DFT results

## MgY6Ru5 (Immm), (001) face, 14.4 Å slab
r2SCAN results
density of states N(E) averaged over approximately EF ± 0.2 eV: 0.755 states/eV per atom

## W7Co6 (R-3m), (10-11) face, 12.2 Å slab
PBEsol results
density of states N(E) averaged over approximately EF ± 0.2 eV: 1.045 states/eV per atom

## Fe5Co4Pd (P4/m), (101) face, 10.4 Å slab
r²SCAN+rVV10 results
density of states N(E) averaged over approximately EF ± 0.2 eV: 0.477 states/eV per atom
highest spin magnetic moment among all atomic sites: 3.250 Bohr magnetons

## MgAu7Al2 (I4/mmm), (110) surface, 4.3 Å film
HSE06 results
remark: doubtful
density of states N(E) averaged over approximately EF ± 0.2 eV: 0.353 states/eV per atom

## Mn3Sn (P63/mmc), (10-10) face, 13.9 Å slab
HSE06 results
density of states N(E) averaged over approximately EF ± 0.2 eV: 0.468 states/eV per atom
spin polarization around the Fermi energy: -37.18 %
highest spin magnetic moment among all atomic sites: 3.852 Bohr magnetons

## BaPdAlSi2 (I-4m2)
PBEsol results
density of states N(E) averaged over approximately EF ± 0.2 eV: 0.269 states/eV per atom
GH: 50.97 GPa
aggregate Young's modulus Y (VRH): 128.1 GPa
C11: 149.8 GPa
C12: 52.10 GPa
C13: 60.88 GPa

## Mn2Fe4Co (R3m), (11-20) face, 4.9 Å slab
r2SCAN results
density of states N(E) averaged over approximately EF ± 0.2 eV: 0.634 states/eV per atom
spin polarization around the Fermi energy: -49.61 %
highest spin magnetic moment among all atomic sites: 4.174 Bohr magnetons

## Hf2S3 (R-3), (11-20) face, 6.1 Å slab
PBEsol results
density of states N(E) averaged over approximately EF ± 0.2 eV: 0.729 states/eV per atom

## ZrSnSe4 (P2/m), sheet, 1-layer
vdW-DF-cx results
density of states N(E) averaged over approximately EF ± 0.2 eV: 0.208 states/eV per atom

## Ti2WNi (P4/mmm)
PBEsol results
density of states N(E) averaged over approximately EF ± 0.2 eV: 0.927 states/eV per atom
avg. Fermi velocity vF: 3.158 10⁵ m/s
GH: 62.45 GPa
aggregate Young's modulus Y (VRH): 168.3 GPa
C11: 261.2 GPa
C12: 175.3 GPa

## Ru5Co2 (R-3m), (11-20) face, 6.6 Å slab
r2SCAN results
density of states N(E) averaged over approximately EF ± 0.2 eV: 1.106 states/eV per atom
spin polarization around the Fermi energy: -12.75 %
highest spin magnetic moment among all atomic sites: 1.989 Bohr magnetons

## V3Ru2Fe2 (R-3m), (0001) face, 5.9 Å slab
PBEsol results
remark: doubtful
density of states N(E) averaged over approximately EF ± 0.2 eV: 0.944 states/eV per atom
spin polarization around the Fermi energy: -20.81 %
highest spin magnetic moment among all atomic sites: 1.904 Bohr magnetons

## Ca5ZnIn4 (P4/mmm)
r2SCAN results
density of states N(E) averaged over approximately EF ± 0.2 eV: 0.441 states/eV per atom

## Ta3Mo4, (001) film, film thickness ~11 Å, {100}-oriented with respect to the parent cubic axes, W in place of the outermost Mo
MS-PBEl results
density of states N(E) averaged over approximately EF ± 0.2 eV: 1.522 states/eV per atom

## TiNb4C4 (I4/m), (001) surface, 8.9 Å film
HSE12s results
remark: doubtful
density of states N(E) averaged over approximately EF ± 0.2 eV: 0.264 states/eV per atom

## Ni3Ge4 (C2/m), (001) face, 4.7 Å slab
PBEsol results
density of states N(E) averaged over approximately EF ± 0.2 eV: 0.661 states/eV per atom

## CaAuInGa (Cmc21), (010) face, 15.8 Å slab
LDA results
density of states N(E) averaged over approximately EF ± 0.2 eV: 0.358 states/eV per atom

## Sc5SbTe4 (I4/m)
PBEsol results
density of states N(E) averaged over approximately EF ± 0.2 eV: 0.644 states/eV per atom
GH: 32.93 GPa
aggregate Young's modulus Y (VRH): 85.48 GPa
C11: 148.4 GPa
C12: 40.52 GPa
C13: 21.23 GPa

## IrCo2Ni, (11-20) film, approximately 8 Å thick, with Ru on the outermost Co sites
PBEsol results
density of states N(E) averaged over approximately EF ± 0.2 eV: 1.454 states/eV per atom
spin polarization around the Fermi energy: -22.43 %
highest spin magnetic moment among all atomic sites: 1.663 Bohr magnetons

## PdNi2B (Cmcm), (010) face, 8.3 Å slab
HSE06 results
density of states N(E) averaged over approximately EF ± 0.2 eV: 0.436 states/eV per atom

## NbPt3Al2 (P4/mmm), (101) face, 13.7 Å slab
r²SCAN+SOC results
density of states N(E) averaged over approximately EF ± 0.2 eV: 0.514 states/eV per atom

## Zr2CuZn6, (0001) film, ~11 Å thick, indexed on the ordered crystal's axes, outermost Zn replaced by Hg
r2SCAN results
density of states N(E) averaged over approximately EF ± 0.2 eV: 0.662 states/eV per atom

## Fe5Ga (C2/m), (100) face, 10.3 Å slab
HSE06 results
density of states N(E) averaged over approximately EF ± 0.2 eV: 0.305 states/eV per atom
spin polarization around the Fermi energy: -12.58 %
highest spin magnetic moment among all atomic sites: 3.135 Bohr magnetons

## MnCoGe (Pnma), (001) face, 3.5 Å slab
PBEsol+SOC results
density of states N(E) averaged over approximately EF ± 0.2 eV: 1.001 states/eV per atom
highest spin magnetic moment among all atomic sites: 3.151 Bohr magnetons
maximum magnitude of the site-projected orbital moment: 0.092 Bohr magnetons

## CaSc2Pt3 (P4/mmm), (101) face, 12.4 Å slab
PBEsol results
remark: doubtful
density of states N(E) averaged over approximately EF ± 0.2 eV: 0.602 states/eV per atom

## full-Heusler NbNi2Sn, (110) face, 13.0 Å slab
r2SCAN results
density of states N(E) averaged over approximately EF ± 0.2 eV: 0.543 states/eV per atom

## HfZrCS (R3m), (11-20) face, 10.1 Å slab
HSE06 results
density of states N(E) averaged over approximately EF ± 0.2 eV: 0.270 states/eV per atom

## Sr4Mg3Al (P4/mmm)
PBEsol results
density of states N(E) averaged over approximately EF ± 0.2 eV: 0.773 states/eV per atom
GH: 15.21 GPa
aggregate Young's modulus Y (VRH): 37.53 GPa
C11: 34.75 GPa
C12: 18.27 GPa
C13: 18.35 GPa

## VGaO2 (R-3m)
PBEsol results
density of states N(E) averaged over approximately EF ± 0.2 eV: 0.632 states/eV per atom
avg. Fermi velocity vF: 3.031 10⁵ m/s

## Ta4Mn (I4/m), (100) face, 10.8 Å slab
r2SCAN results
density of states N(E) averaged over approximately EF ± 0.2 eV: 0.817 states/eV per atom

## Bi (P63/mmc)
HSE06 results
remark: doubtful
density of states N(E) averaged over approximately EF ± 0.2 eV: 0.384 states/eV per atom
avg. Fermi velocity vF: 2.902 10⁵ m/s

## Sr6InAl (I4/mmm)
r2SCAN results
density of states N(E) averaged over approximately EF ± 0.2 eV: 0.885 states/eV per atom